Calculated properties

Task: estimate the PW91 result for a two-dimensional structure of W2MoTe2SSe3.
Answer: hole mass (harmonic mean over directions) 0.554 m_e